Re at the [1-10] Σ11 (113) symmetric tilt grain boundary in bcc Mo, one segregated atom for every 0.99 nm² of boundary by RPBE (remark: only its sign in r2SCAN was checked against measurements) → change in Griffith work of interfacial separation per solute atom (Rice-Wang, negative if embrittling), solute at the energetically preferred site on either fracture surface 0.33 eV
Ru (hcp) sigma-7 (21-30)[0001] symmetric tilt boundary containing Cr, one segregated atom for every 0.61 nm² of boundary by RPBE (remark: only its sign in r2SCAN was checked against measurements; the host has moments that may be an artifact) → change in Griffith work of interfacial separation per solute atom (Rice-Wang, negative if embrittling), solute at the energetically preferred site on either fracture surface -0.20 eV
N at the Σ27 (115) symmetric tilt grain boundary (tilt axis [1-10]) in fcc Cu, one segregated atom for every 1.00 nm² of boundary by r2SCAN (remark: only its sign was checked against measurements) → solute-induced change in the work of separation per solute atom in the Rice-Wang model, solute staying where cleavage leaves it (negative = embrittling) -0.21 eV, Δ(2γ_int), solute left at its as-cleaved site -0.03 J m-2
B located at the Σ5 (001) twist grain boundary of fcc Rh, one segregated atom for every 0.72 nm² of boundary by r2SCAN (remark: only its sign was checked against measurements) → change in Griffith work of interfacial separation per solute atom (Rice-Wang, negative if embrittling), solute at the energetically preferred site on either fracture surface -0.31 eV, ΔW_sep (solute at its lowest-energy fracture-surface site) -0.07 J m-2